ordered NaAlS₀.₅Se₁.₅ (C2), neutral oxygen in an interstitial position (Oᵢ), supercell size: 48 atoms, reference: pure elements | HSE06 (remark: doubtful: it includes the strain energy of another functional's geometry) | E_form: -1.18 eV
L12-ordered CrPt₃, tin on the chromium site (Sn_Cr), 1 of 8 replaced | r²SCAN | electronic density of states near the Fermi level (within about 0.4 eV): 1.058 states/eV per atom | spin polarization P close to the Fermi level: 47.79 % | largest local magnetic moment (spin contribution): 3.249 μ_B
Ga3 Ni4 Sn1 Sr2 (C222), thallium on the gallium site (Tl_Ga) (4-fold site), 1 of 9 replaced | LDA (remark: doubtful: it includes the strain energy of another functional's geometry) | ΔE_sub: 0.75 eV
Ga2 Sb1 Y1 (P4/mmm), neutral yttrium on the antimony site (Y_Sb), supercell size: 32 atoms, reference: pure elements | LDA (remark: doubtful: it includes the strain energy of another functional's geometry) | E_form: 0.33 eV
F1 Se1 Y1 (100) surface (P4/nmm), slab thickness = 11.5 Å | LDA | IP: 5.58 eV
IrZn8 (I4/mmm), (100) surface, 8.1 Å film | HISS | electron work function: 3.85 eV
N2 Ti1 V2 W1 (Imm2) | LDA (remark: doubtful: it includes the strain energy of another functional's geometry) | formation enthalpy: -1.07 eV/atom
Mo1 S3 Te1 Ti1 (P3m1), bismuth on the molybdenum site (Bi_Mo) (next to 6 S), 1 of 6 replaced | OFR2 (remark: doubtful: it includes the strain energy of another functional's geometry) | ΔE_sub: 3.64 eV
Al1 Mo5 Nb6 (001) surface (Immm), slab thickness = 6.8 Å | PET-MAD-S 1.6 (machine-learned potential) | specific surface energy: 2.90 J/m2
Bi1 Ir1 Y1 (P6̄2m) | PET-OMat-S (machine-learned potential) (remark: without LO-TO splitting) | maximum zone-center phonon frequency (no LO-TO splitting): 163 cm-1
Al2Si2O7 (P21/c), (010) surface, 9.3 Å film | MS0 | IP: 8.02 eV
Ca1 Mo6 S8 (R3̄), phosphorus on the sulfur site (P_S) (next to 1 Ca and 3 Mo), 1 of 16 replaced | LDA | electronic density of states near the Fermi level (within about 0.4 eV): 0.540 states/eV per atom
Ge1 Te2 Y3 (112̄0) surface (P3̄m1), slab thickness = 8.5 Å | r2SCAN+SOC (remark: doubtful: it includes the strain energy of another functional's geometry) | specific surface energy: 1.07 J/m2
Ba3 Ga2 Pt7 (C2/m) | MACE-MPA-0 (machine-learned potential) | elastic stiffness constant C44: 33.73 GPa | ν_VRH: 0.325 | longitudinal wave speed c_L in a polycrystal: 3.432 km s⁻¹ | transverse wave speed c_T in a polycrystalline solid: 1.749 km s⁻¹ | θ_D from the mean sound velocity: 211.7 K
P2 Ru3 Ti1 (010) surface (Pmc2₁), slab thickness = 20.4 Å | r2SCAN+D3(BJ) (remark: doubtful: the average over energy may be far from the value at the Fermi level itself, and can even change the other way) | electronic density of states near the Fermi level (within about 0.2 eV): 0.363 states/eV per atom
Cu1 Ni3 Sn3 (Cm) | r2SCAN+rVV10 | formation enthalpy: -0.07 eV/atom
beta-GaS (P63/mmc), Hf substituting for Ga, 1 in 16 | r2SCAN+D3(BJ) | a-axis lattice constant: 3.601 angstrom | cell parameter along the c axis: 15.59 angstrom | doped-site bond distance d_avg, averaged over the 4 nearest neighbours: 2.463 angstrom | per-atom volume change ΔV/V_0: 1.726 %
ordered Ga₀.₅Al₀.₅As₀.₁₂₅Sb₀.₈₇₅ (Cm), tin on the aluminum site (Sn_Al) (site 4 of 4), 1 of 12 replaced | r²SCAN (remark: doubtful) | ΔE_sub: 1.19 eV
Ba1 Ca4 Sr4 (I4/mmm), neutral barium on the calcium site (Ba_Ca), simulation box of 27 atoms | PBEsol | electronic density of states near the Fermi level (within about 0.4 eV): 1.404 states/eV per atom
Co3 Ru3 Ti1 W1 (P4̄m2), zirconium on the titanium site (Zr_Ti), 1 of 4 replaced | r²SCAN | electronic density of states near the Fermi level (within about 0.4 eV): 1.035 states/eV per atom
C2 Cd1 Ni1 O6 (R3̄), cobalt on the nickel site (Co_Ni), 1 of 7 replaced | r²SCAN | a-axis lattice constant: 4.763 angstrom | cell parameter along the c axis: 15.52 angstrom | doped-site bond distance d_avg, averaged over the 6 nearest neighbours: 2.086 angstrom | per-atom volume change ΔV/V_0: 0.278 %
La2 Mo1 O6 (P2₁/c), neutral molybdenum vacancy (V_Mo), simulation box of 36 atoms | PBEsol | net magnetic moment of the simulation cell (spin only): 6 μ_B | largest local magnetic moment (spin contribution): 1.144 μ_B
SrLaCu2As2 (P-3m1), Ta substituting for Sr, 1 in 4 | SG4 | electronic density of states near the Fermi level (within about 0.4 eV): 0.514 states/eV per atom
Ba1 Cl6 In1 Li1 (P312) | r²SCAN (remark: doubtful) | harmonic average of the effective mass of holes over crystal directions: 4.071 m0